cubic BaZrO3(100) deposited on tetragonal RuO2(100)
functional: r2SCAN+rVV10
remark: it rests on a soft mode; this method missed its lab check
cross-plane DC dielectric constant of the film: 49.0

tetragonal BiOCl(001) deposited on hexagonal WC(10-10)
functional: r2SCAN+rVV10
remark: this method missed its lab check
film-normal component of the film material's bulk static dielectric tensor: 11.8
optical dielectric constant of the film's bulk crystal along the film normal: 4.77

La2Ni3/GaAs(100) contact
functional: r2SCAN with HSE06 band edges
remark: this method failed its lab check
electron injection barrier: 0.31 eV
hole injection barrier: 0.91 eV

tetragonal NbO2(101) deposited on tetragonal Ba2OTe(001)
functional: r2SCAN+rVV10
ideal work of separation: 0.70 J/m^2
minimum interfacial distance: 2.57 angstrom
potential step due to the interface dipole: 1.16 eV

tetragonal Ag2ZnSnS4(001)/cubic La2Sn2O7(100) heterojunction
functional: r2SCAN+rVV10 with HSE06 band edges
valence band discontinuity ΔEv (positive if higher in the film): 0.72 eV
conduction band discontinuity ΔEc (positive if higher in the film): -2.39 eV

orthorhombic BiNbO4(110) deposited on orthorhombic AlTaO4(010)
functional: r2SCAN+rVV10
ideal work of separation: 1.74 J/m^2
minimum interfacial distance: 1.78 angstrom
potential step due to the interface dipole: 0.04 eV

film of amorphous Ga0.8Mg0.2O1.4 on GaN
functional: r2SCAN with hybrid band edges
remark: a learned potential made the glass
hole injection barrier: 1.257 eV

rhombohedral InF3(10-14)/cubic CdSe(110) heterojunction
functional: r2SCAN+rVV10 with HSE06 band edges
valence band discontinuity ΔEv (positive if higher in the film): -4.73 eV
conduction band discontinuity ΔEc (positive if higher in the film): 0.32 eV

cubic Cr(100) contact on tetragonal AgGaS2(101)
functional: r2SCAN+rVV10 with HSE06 band edges
remark: this method failed a lab check: a barrier's change between two metals on one substrate
electron injection barrier: 0.96 eV
hole injection barrier: 1.31 eV

orthorhombic Ag2BaSnSe4(001) deposited on orthorhombic MgSiN2(010)
functional: r2SCAN+rVV10
ideal work of separation: 0.99 J/m^2
minimum interfacial distance: 2.10 angstrom
potential step due to the interface dipole: 0.00 eV

hexagonal LaCu2(0001) deposited on monoclinic Bi2O3(010)
functional: r2SCAN+rVV10
remark: this method failed a lab check: work of separation
ideal work of separation: 2.27 J/m^2

Cu(001) on TiSi2(111) (C49 structure)
functional: r2SCAN+rVV10
film–substrate separation: 1.59 angstrom

MgAg/GaN(0001) contact
functional: r²SCAN
γ_int: 1.06 J/m^2

cubic LaZn(100) deposited on orthorhombic Cs2S(100)
functional: r2SCAN+rVV10
minimum interfacial distance: 2.29 angstrom
potential step due to the interface dipole: 3.01 eV

CuZn(110) on MoB2(01−12) (rhombohedral MoB2 type)
functional: r2SCAN+rVV10
ideal work of separation: 2.93 J/m^2
work of adhesion (lesser of the work of separation and twice the metal surface energy): 2.93 J/m^2
wetting angle: 35 °
film–substrate separation: 1.85 angstrom

As substituting for Si at the Er3Si5(0001)/Si(111) interface, 1.3×10¹⁴/cm²
functional: HSE06
remark: a lone dopant may differ; an idealized interface; the same calculation in r2SCAN failed its lab check
dopant segregation energy (interface minus Si bulk): -0.88 eV
interfacial segregation energy relative to bulk Er3Si5: 0.52 eV
dopant energy difference (Er3Si5 interior minus Si interior): -1.40 eV